Simulation summary

Q: What does r2SCAN give for Ag3PdSc3O8 in No. 12?
A: The √⟨u_a²⟩ of Ag at 298 K is 0.140 Å, the √⟨u_b²⟩ of Ag at 298 K is 0.133 Å, the u_rms,∥c(Ag, 298 K) is 0.105 Å, the √⟨u_a²⟩ of Pd at 298 K is 0.063 Å, the √⟨u_b²⟩ of Pd at 298 K is 0.062 Å and the u_rms,∥c(Pd, 298 K) is 0.081 Å.

Task: estimate the r2SCAN result for brannerite-type ZnV2O6 in No. 12.
Answer: √⟨u_a²⟩ of Zn at 298 K 0.108 Å, √⟨u_b²⟩ of Zn at 298 K 0.126 Å, u_rms,∥c(Zn, 298 K) 0.085 Å, √⟨u_a²⟩ of V at 298 K 0.079 Å, √⟨u_b²⟩ of V at 298 K 0.063 Å and u_rms,∥c(V, 298 K) 0.074 Å

Task: estimate the r2SCAN result for Na3BS3 in No. 15.
Answer: √⟨u_a²⟩ of S at 298 K 0.126 Å, √⟨u_b²⟩ of S at 298 K 0.125 Å and u_rms,∥c(S, 298 K) 0.133 Å

Q: What does r2SCAN give for Ba3AlO4 in No. 62?
A: The √⟨u_a²⟩ of Ba at 298 K is 0.093 Å, the √⟨u_b²⟩ of Ba at 298 K is 0.090 Å, the u_rms,∥c(Ba, 298 K) is 0.100 Å, the √⟨u_a²⟩ of Al at 298 K is 0.078 Å, the √⟨u_b²⟩ of Al at 298 K is 0.074 Å and the u_rms,∥c(Al, 298 K) is 0.080 Å.

Task: estimate the r2SCAN result for La2H4S in No. 166.
Answer: u_rms,∥c(La, 298 K) 0.076 Å, √⟨u_⊥c²⟩ of La at 298 K 0.069 Å, u_rms,∥c(H, 298 K) 0.178 Å, √⟨u_⊥c²⟩ of H at 298 K 0.149 Å, u_rms,∥c(S, 298 K) 0.080 Å and √⟨u_⊥c²⟩ of S at 298 K 0.088 Å

Task: estimate the r2SCAN+rVV10 result for Li(O2)4 in R-3m.
Answer: u_rms,∥c(Li, 298 K) 0.127 Å, √⟨u_⊥c²⟩ of Li at 298 K 0.169 Å, u_rms,∥c(O, 298 K) 0.135 Å and √⟨u_⊥c²⟩ of O at 298 K 0.178 Å

Q: What does r2SCAN give for LaMgSn2 in I-42m?
A: The u_rms,∥c(La, 298 K) is 0.083 Å, the √⟨u_⊥c²⟩ of La at 298 K is 0.092 Å, the u_rms,∥c(Mg, 298 K) is 0.153 Å, the √⟨u_⊥c²⟩ of Mg at 298 K is 0.134 Å, the u_rms,∥c(Sn, 298 K) is 0.103 Å and the √⟨u_⊥c²⟩ of Sn at 298 K is 0.104 Å.

Q: What does r2SCAN give for rhombohedral Ca3SiO5?
A: The u_rms,∥c(Ca, 298 K) is 0.084 Å, the √⟨u_⊥c²⟩ of Ca at 298 K is 0.079 Å, the u_rms,∥c(Si, 298 K) is 0.071 Å, the √⟨u_⊥c²⟩ of Si at 298 K is 0.064 Å, the u_rms,∥c(O, 298 K) is 0.098 Å and the √⟨u_⊥c²⟩ of O at 298 K is 0.091 Å.

Q: What does r2SCAN give for CaIn2TiO6 in No. 146?
A: The u_rms,∥c(O, 298 K) is 0.083 Å and the √⟨u_⊥c²⟩ of O at 298 K is 0.078 Å.

Task: estimate the r2SCAN+rVV10 result for CsNaPH in No. 156.
Answer: u_rms,∥c(H, 298 K) 0.192 Å and √⟨u_⊥c²⟩ of H at 298 K 0.266 Å

Q: What does r2SCAN+rVV10 give for RbSnSe2S in P-1?
A: The √⟨u_a²⟩ of Rb at 298 K is 0.170 Å, the √⟨u_b²⟩ of Rb at 298 K is 0.193 Å, the u_rms,∥c(Rb, 298 K) is 0.232 Å, the √⟨u_a²⟩ of Sn at 298 K is 0.109 Å, the √⟨u_b²⟩ of Sn at 298 K is 0.170 Å and the u_rms,∥c(Sn, 298 K) is 0.119 Å.

Q: What does r2SCAN+U give for MnSnTeO6 in No. 163?
A: The u_rms,∥c(O, 298 K) is 0.083 Å and the √⟨u_⊥c²⟩ of O at 298 K is 0.077 Å.

Q: What does r2SCAN give for ordered Hf0.5Ti0.5O2 in No. 13?
A: The √⟨u_a²⟩ of O at 298 K is 0.071 Å, the √⟨u_b²⟩ of O at 298 K is 0.072 Å and the u_rms,∥c(O, 298 K) is 0.073 Å.

Task: estimate the r2SCAN result for NaSr2AlP3 in C2/m.
Answer: √⟨u_a²⟩ of Al at 298 K 0.088 Å, √⟨u_b²⟩ of Al at 298 K 0.087 Å, u_rms,∥c(Al, 298 K) 0.094 Å, √⟨u_a²⟩ of P at 298 K 0.095 Å, √⟨u_b²⟩ of P at 298 K 0.097 Å and u_rms,∥c(P, 298 K) 0.095 Å

Task: estimate the r2SCAN result for Ba2Y2O5 in No. 12.
Answer: √⟨u_a²⟩ of Ba at 298 K 0.081 Å, √⟨u_b²⟩ of Ba at 298 K 0.084 Å, u_rms,∥c(Ba, 298 K) 0.089 Å, √⟨u_a²⟩ of Y at 298 K 0.072 Å, √⟨u_b²⟩ of Y at 298 K 0.067 Å and u_rms,∥c(Y, 298 K) 0.074 Å

Q: What does r2SCAN give for Ba2Cu2SeSF2 in No. 99?
A: The u_rms,∥c(Ba, 298 K) is 0.100 Å, the √⟨u_⊥c²⟩ of Ba at 298 K is 0.092 Å, the u_rms,∥c(Cu, 298 K) is 0.131 Å, the √⟨u_⊥c²⟩ of Cu at 298 K is 0.186 Å, the u_rms,∥c(Se, 298 K) is 0.117 Å and the √⟨u_⊥c²⟩ of Se at 298 K is 0.099 Å.